GLLB-SC run on orthorhombic BaH2 finished: theoretical electronic band gap = 5.57 eV
WC run on YSc [P-6m2, hexagonal], +0.75% strain applied along the [0001] axis finished: theoretical electronic band gap = 0.00 eV
r2SCAN meta-GGA run on Mg2GeZnS4 [P4mm, tetragonal], [100]–[001] shear strain: +4.5% finished: theoretical electronic band gap = 0.00 eV
HSE06@PBE run on CdPbSe2 [P-4m2, tetragonal] finished: theoretical electronic band gap = 1.27 eV
HSE06 hybrid DFT run on TiSiC2 [P3m1, trigonal], (0001) in-plane biaxial strain of +1.5% finished: theoretical electronic band gap = 2.01 eV
DFT-LDA run on Al2TeSe [P4/mmm] finished: theoretical electronic band gap = 0.00 eV
GW (G₀W₀@PBEsol) run on Al2CS [R3m] finished: theoretical electronic band gap = 1.63 eV
PBE+D3(BJ) run on Mg3Ag2Te4 [P-43m, cubic] finished: theoretical electronic band gap = 1.07 eV
DFT (PBEsol) run on AlInGa4P4As2 [Cm, monoclinic], (100) in-plane biaxial strain of -1% finished: theoretical electronic band gap = 1.25 eV
HSE06 hybrid DFT run on ScGe2SbTe5 [P3m1], +3% biaxial strain in the (0001) plane (remark: doubtful: the step to a band edge, which was taken from another method's bands, may not hold here) finished: theoretical electronic band gap = 0.56 eV
HSE06@PBE run on Cs2SnGeCl6 [P4/mmm, tetragonal] finished: theoretical electronic band gap = 0.71 eV
HSE06 hybrid DFT run on CuPt-ordered InGaAs2 [R3m] finished: theoretical electronic band gap = 0.48 eV [experiment: Ga0.5In0.5As (alloy, F-43m): band gap 0.81 eV]